Calculated properties

formula & symmetry & system & theory & remark & result \\
\hline
AlN & - & Li–Be defect pair (Li$_{\mathrm{Al}}$–Be$_{\mathrm{Al}}$), charge -1, spin 1, about C1 symmetry, nucleus: Al with 4 N at 1.85 to 1.92 Å, 3.09 Å from the atom with the most spin & r2SCAN on HSE06 geometries & the isotropic part lacks core polarization & isotropic component of the aluminum-27 hyperfine interaction -12.3 MHz; ²⁷Al dipolar hyperfine coupling b (A$_{∥}$ = a$_{iso}$ + 2b) 0.37 MHz \\
cubic NbC & Fm$\bar{3}$m & Sc in solid solution, rich limits from the elemental reference phases or the onset of spontaneous vacancy formation, neglecting secondary compound phases & optB86b-vdW on r2SCAN geometries & the same calculation in r2SCAN missed its lab check; this route is in doubt & equilibrium activation energy for diffusion by the Nb vacancy mechanism, relative to its most stable site (Nb-rich limit) 8.81 eV; C-rich equilibrium activation enthalpy of diffusion via V_Nb, with its most stable site as the zero of energy 8.68 eV \\
ferroelectric orthorhombic HfO$_{2}$ (space group Pca21) with 6.25% of the anion sites occupied by S & - & zero stress, Hf$_{32}$O$_{60}$S$_{4}$ supercell, homogeneous switching with the polar and spacer layers exchanging roles & r2SCAN+rVV10 & - & average anion displacement during polarization switching, measured against the cations 0.585 angstrom; Z* of an anion averaged over its travel -1.94 e \\
cubic Sc$_{2}$O$_{3}$ & Ia$\bar{3}$ & diffusion of interstitial Au, path: the lowest for long-range travel, charge +1 & DFT-r2SCAN & a rival form or path lies close; not checked against measurements & lowest principal value of the elastic dipole difference, saddle point minus orientation-averaged ground state (positive = expansive) -2.6 eV; middle principal value of the elastic dipole difference between the transition state and the orientational average of the ground state, positive for expansion 8.6 eV; highest principal value of the activation elastic dipole tensor (saddle point minus orientation-averaged ground state, positive for expansion) 17.6 eV \\
reaction Ru(PhEt)(chd)* → Ru(chd)* + PhEt* on Ru(0001) precovered with 7.5 CO per nm² & - & 1.59 nm² cell, PhEt: ethylbenzene, chd: 1,3-cyclohexadiene & harmonic transition-state theory on rev-vdW-DF2 & this method missed its lab check on clean surfaces' barriers; DFT didn't follow the whole path; the saddle is mainly another motion than the bond's breaking; may be too fast, as any rise to the separated fragments isn't counted & log10(k$_{1}$/s⁻¹), forward step, T = 200 °C 0.9; log10(k$_{1}$/s⁻¹), forward step, T = 300 °C 2.9; log10(k$_{1}$/s⁻¹), forward step, T = 400 °C 4.3 \\
individual Au atom on the (100) surface of Ta & - & - & DFT-PBEsol & the same calculation in r2SCAN+rVV10 missed its lab check on barriers & hopping diffusion barrier E$_{hop}$ along the lowest-barrier direction 0.637 eV \\
luzonite Ga$_{0.75}$Al$_{0.25}$As & - & N at an interstitial site (N$_{\mathrm{i}}$), ordered alloy & DFT-HSE06 & - & shortest N–As bond length, q = +1 1.76 angstrom; shortest N–As bond length, q = 0 1.80 angstrom; shortest N–Al bond length, q = -1 1.83 angstrom \\
O vacancy capturing one H in amorphous Sn-Zn-O (Sn:Zn = 1:1) & - & - & HISS & a learned potential made the glass; not checked against measurements; leaves out levels buried in the valence band; some of its traps are shallow in r2SCAN, and may ionise in a larger cell & standard deviation over sites of the occupied Kohn-Sham defect level, charge -1 0.53 eV \\
α-cristobalite SiO$_{2}$(101) surface with 4.9 single silanol groups per nm² & - & band of the antisymmetric Mo-Cl stretch of Cl bonded to Mo (one mode per cell) at the reacting site before the step O-MoCl4* + N2H4 → O-MoCl3(NHNH2)* + HCl (earlier: MoCl5 binds at O-H and loses Cl as HCl), cell covering 1.6 square nanometres & rev-vdW-DF2 & - & average length of the bonds undergoing the stretching vibration 2.254 angstrom \\
CdTe & - & diffusion of interstitial F, path: the lowest for long-range travel, charge -1 & DFT-PBEsol & not checked against measurements & lowest principal value of the elastic dipole difference, saddle point minus orientation-averaged ground state (positive = expansive) -2.5 eV; middle principal value of the elastic dipole difference between the transition state and the orientational average of the ground state, positive for expansion -1.9 eV; highest principal value of the activation elastic dipole tensor (saddle point minus orientation-averaged ground state, positive for expansion) 2.7 eV \\
cubic BN (F-43m) with Si on 1.56% of the N sites (1.3×10²¹ cm⁻³) & - & periodic array of neutral dopants, at the undoped r2SCAN lattice, site symmetry 3m, no spin-orbit coupling & TASK on r2SCAN geometries & not checked against measurements; another form is close in energy, and other methods may prefer it & computed average energy of the lowest minority-spin dopant band in the gap above the VB edge 1.81 eV; computed bottom of the lowest-lying minority-spin impurity band within the bandgap, relative to the VBM 1.61 eV; computed lowest spin-minority gap impurity band, upper edge above the VBM 2.04 eV; occupancy of the lowest minority-spin impurity band in the band gap 100 %; Si-projected weight of the lowest spin-minority gap impurity band 27 %; contribution from atoms neighbouring the Si impurity to the lowest-lying minority-spin defect band in the gap 32 % \\
4H-SiC & - & F–Ti defect pair (F$_{\mathrm{i}}$–Ti$_{\mathrm{Si}}$), 4H polytype, charge +1, nearly C3v symmetry, local vibrational mode: the only one, mainly a stretch of C-F & HSE06 at r2SCAN's lattice & may lie within the host's longitudinal optical band & harmonic vibrational wavenumber 1045 cm^-1 \\
layered hexagonal (held flat) ZnO with Se on 4.17% of the anion sites & - & stress-free, Zn48O46Se2 cell & r2SCAN+rVV10 & - & effective coordination number of Zn 4.1; mean bond length of zinc atoms 2.021 angstrom; effective coordination number of O 4.1; mean bond length of oxygen atoms 2.015 angstrom; effective coordination number of Se 4.9; mean bond length of selenium atoms 2.328 angstrom \\
amorphous TiSi$_{2}$O$_{6}$ with one added Mo atom & - & charge q = 0, average of all cells & HSE06 on r2SCAN geometries & not checked against measurements; a learned potential made the glass; charge or spin leaves the guest in some cells; an electronic state is unsure & barrier to diffuse 10 Å from its lowest-energy site 2.65 eV \\
amorphous oxide of Ga and Zn in the atomic ratio 1:1 & - & Ga atom (bonded to 5 O at 1.88 to 2.18 Å), pristine structure from quench run 3 & r2SCAN with semicore states & such values missed their lab check; a learned potential made the glass & C_Q(⁷¹Ga) 33.9 MHz \\
amorphous mixed oxide of indium, gallium and zinc in the atomic proportions 2:1:2 & - & Ga atom (with a share of the trapped electrons; neighbours O at 1.86, 1.90 and 1.93 Å; nearest metal Ga at 2.39 Å; 2.55 Å from the defect) at interstitial H (charge -1; as a hydroxyl; nearest metals Ga at 2.3 Å, Ga at 2.5 Å, Ga at 2.6 Å, Zn at 2.6 Å and In at 2.6 Å) & DFT-r2SCAN & such values missed their lab check; a learned potential made the glass; metals trap two of the electrons, and in HSE06 such forms are almost never as stable as charge +1; includes a lasting rearrangement of the glass & C_Q(⁷¹Ga) 21.4 MHz; η$_{Q}$ 0.79 \\
baddeleyite (ZrO$_{2}$) & - & Y–Ta defect pair (Y$_{\mathrm{Zr}}$–Ta$_{\mathrm{Zr}}$), charge +1, spin 1/2, about C1 symmetry, nucleus: O with 3 Zr at 2.03 to 2.18 Å, 2.77 Å from the atom with the most spin & PBEsol on HSE06 geometries & - & isotropic hyperfine interaction with the oxygen-17 nucleus -5.94 MHz; ¹⁷O dipolar hyperfine coupling T (A∥ = a$_{iso}$ + 2T) -12.8 MHz; nuclear quadrupole coupling constant of ¹⁷O -1.39 MHz; net unpaired spin inside the atomic Voronoi polyhedron 0.083 electrons \\
hydroxylated hexagonal La2O3(0001), with 10.0 OH per nm² & - & surface O atom (bonded to 2 H and La; donating an H bond to O; 0.7 Å above the adsorbate-free surface's top heavy atom) beside reacted SiHCl3 (split into Cl2HSi (on O) and Cl (on La)), coverage 0.83 per nm² & r2SCAN on r2SCAN+rVV10 geometries & one of several forms of this termination; the surface is metastable, as it has a lower form; other products may be lower & ground-state Bader charge of O -1.33 e \\
diamond cubic Si & Fd-3m & Sb on Si's site next to interstitial Si, net spin 0 μB at charge +1 and 1 μB at charge 0, in a metastable form at charge +1 and 0 & DD-r2SCAN & - & mass-weighted structural difference ΔQ = (Σ m$_{i}$ ΔR_i²)^½ between charge states +1 and 0 1.26 amu^½ Å; largest atomic displacement between the +1 and 0 charge states 0.10 angstrom \\
amorphous mixed oxide of indium, gallium and zinc in the atomic proportions 1:3:2 & - & O atom (bonded to 1 In and 2 Ga; 2.52 Å from the defect) at interstitial H (charge -1; as H on metal; nearest metals Zn at 1.8 Å, In at 2.0 Å, Zn at 2.6 Å, Ga at 2.8 Å and Ga at 2.9 Å) & DFT-r2SCAN & such values missed their lab check; a learned potential made the glass; usually not the lowest form at this charge & C_Q(¹⁷O) 4.72 MHz; η$_{Q}$ 0.12 \\
amorphous CaMgSi2O6 & - & one H2 molecule, at one cell's bottleneck, in a ring of 1 Mg, 4 Si and 5 O atoms, centred 1.88 Å from the nearest atom of the undisturbed glass, closest contact H to Mg 1.98 Å & transition-state theory on r2SCAN+rVV10 & not checked against measurements; a learned potential made the glass; bonds of the glass change; a lower path may be missing; uncertain by an order of magnitude or more; a real film may be far more permeable & log_10 of the 25 °C dilute-gas permeability through that cell, expressed in mol s⁻¹ m⁻¹ Pa⁻¹ -33.0; log_10 of the 200 °C dilute-gas permeability through that cell, expressed in mol s⁻¹ m⁻¹ Pa⁻¹ -25.9; log_10 of the 400 °C dilute-gas permeability through that cell, expressed in mol s⁻¹ m⁻¹ Pa⁻¹ -22.3; log_10 of the 900 °C dilute-gas permeability through that cell, expressed in mol s⁻¹ m⁻¹ Pa⁻¹ -18.7 \\
FE Hf$_{0.5}$Zr$_{0.5}$O$_{2}$(001) (Pca2_1) between Si-terminated CoSi$_{2}$(001) plates with no voltage across them & - & 8 cation planes thick, ordered alloy, fluorite-type CoSi2 strained to fit the film, abrupt single-domain model, polarization counted from cubic fluorite, with 1/2 N added for each outermost cation at its top interface, polarized away from the top interface & TASK on r2SCAN+rVV10 geometries & not checked against measurements; the electrode is strained by up to 5.1% & change in conduction band offset at the top electrode relative to the stoichiometric interface -0.44 eV \\
gaseous InCl(OH)2 & - & name: chlorodihydroxoindium & G0W0@ωB97X-D3(BJ)//ωB97X-D3(BJ) & not checked against measurements & electron binding energy of occupied level 2, numbered downward from the highest with degenerate levels taken together 11.8 eV; electron binding energy of occupied level 3, numbered downward from the highest with degenerate levels taken together 11.9 eV; electron binding energy of occupied level 4, numbered downward from the highest with degenerate levels taken together 12.4 eV; electron binding energy of occupied level 5, numbered downward from the highest with degenerate levels taken together 12.7 eV; electron binding energy of occupied level 6, numbered downward from the highest with degenerate levels taken together 14.3 eV; electron binding energy of occupied level 7, numbered downward from the highest with degenerate levels taken together 15.8 eV \\
clean, distorted cubic TaN(100) surface & - & C atom (bonded to 3 H and Al, and to Ta of the surface) of intact adsorbed AlMe2(OiPr), at a coverage of 0.65/nm² & r2SCAN ΔSCF on r2SCAN+rVV10 geometries & not checked against measurements; the thin slab distorts; the surface is metastable, as it has a lower form; the slab is probably too thin, so it may be 0.4 eV off & core-level C 1s binding-energy shift (relative to C bonded to 3 H and Al in gaseous AlMe2(OiPr), 1.95 Å from its heavy neighbour, after adding the adsorbate-free surface's work function) -1.68 eV; initial-state part of the C 1s shift (relative to C bonded to 3 H and Al in gaseous AlMe2(OiPr), 1.95 Å from its heavy neighbour, after adding the adsorbate-free surface's work function) 0.61 eV; final-state (screening) part of the C 1s shift (relative to C bonded to 3 H and Al in gaseous AlMe2(OiPr), 1.95 Å from its heavy neighbour, after adding the adsorbate-free surface's work function) -2.29 eV \\